Formula; Symmetry; System; Method; Calculated band gap [eV]
trigonal ScInSi2; P-3m1, No. 164; lattice parameters set to ScAlSi2 values; r²SCAN+SOC; 0.00
trigonal ordered Mg0.5Hg0.25Cd0.25Te; P3m1, No. 156; -; rSCAN; 1.03
tetragonal CaCoGe; P4/nmm, No. 129; -; PBEsol; 0.00
Sc6TeSe4; C2/m; -; HSE06; 0.00
Ga2BN3; Imm2; at 7.5 GPa; GW (G₀W₀@HSE06); 4.54
monoclinic ZnBr3; C2, No. 5; lattice parameters set to CdBr3 values; PBEsol; 2.34
trigonal ordered In0.25Ga0.75P; P3m1, No. 156; -; HSE06; 1.76
trigonal LaPtAlO6; P312, No. 149; -; PBEsol; 0.00